{"compound": "GaN: GaN with 1 Mg and 1 Zn added, and 2 Ga and 1 N removed, structure 791cac", "method": "DFT (r2SCAN)", "energy from the start [eV]": -1.00}
{"compound": "GeSb₃Zr₂", "space_group": "#26", "method": "DFT (r2SCAN)", "volume [Å³/atom]": 23}
{"compound": "calcite-type gallium borate", "space_group": "#167", "system": "(10-14) surface plane, against: GaAs", "method": "HSE06, with the vacuum from r2SCAN+rVV10", "ionisation energy by HSE06 [eV]": 9.34, "electron affinity by HSE06 [eV]": 2.99}
{"compound": "Cd knocked out of InAs at −2.5% strain", "method": "VASP (LDA)", "barrier against return [eV]": 0.487, "pair's relaxation volume [Å³]": -21.7}